DFT results

Task: estimate the PBEsol result for strontium osmium oxide (SrOs2O6) in P-31m.
Answer: formation energy from the elements -1.52 eV/atom

Task: estimate the SevenNet-l3i5 (machine-learned potential) result for the Mg-Ni-Al compound Mg2NiAl3 in P6_3/mmc.
Answer: formation energy from the elements -0.26 eV/atom

Q: What does PBEsol give for B5N4P in I-4?
A: The formation energy from the elements is -0.82 eV/atom.

Q: What does PBEsol+D3(BJ) give for InB3P2As2 in Amm2 (remark: doubtful: it includes the strain energy of another functional's geometry)?
A: The formation energy from the elements is 0.20 eV/atom.

Q: What does AM05 give for the Nb-Ru compound Nb5Ru in Cmmm (remark: doubtful: it includes the strain energy of another functional's geometry)?
A: The formation energy from the elements is -0.14 eV/atom.

Task: estimate the LDA result for the Fe-Pt-Ni compound Fe4Pt4Ni in I4/mmm (remark: doubtful: it includes the strain energy of another functional's geometry).
Answer: formation energy from the elements -0.08 eV/atom

Task: estimate the MACE-MPA-0 (machine-learned potential) result for GaSn2Sb in I-42d.
Answer: formation energy from the elements 0.00 eV/atom

Task: estimate the PBEsol result for AlVNb2O8 in Cm.
Answer: formation energy from the elements -2.77 eV/atom

Q: What does MS1 give for orthorhombic AISe (remark: doubtful: it includes the strain energy of another functional's geometry)?
A: The formation energy from the elements is -0.40 eV/atom.
Experiment gives AgInSe2 (I-42d) a formation enthalpy of -241.8 kJ/mol.

Task: estimate the PET-OMAD-S+D3(BJ) (machine-learned potential) result for ordered In0.25Al0.125Ga0.625Te0.5S0.5 in Cm.
Answer: formation energy from the elements -0.41 eV/atom

Task: estimate the PBEsol result for ScInSe2 in R-3m.
Answer: formation energy from the elements -1.18 eV/atom

Q: What does PBEsol give for ordered Sr0.5Ca2.5V2O7 in Amm2?
A: The formation energy from the elements is -2.86 eV/atom.